formula & symmetry & functional & E$_{f}$ [eV per atom] \\
\hline
LiCu3S8 & R-3 & PBEsol & -0.29 \\
GaBN$_{2}$ & R$\bar{3}$m & HSE06 & -0.41 \\
LiMnP & P4/nmm & r²SCAN & -0.77 \\
CsCuF$_{4}$ & I4/mcm & r2SCAN+rVV10 & -2.16 \\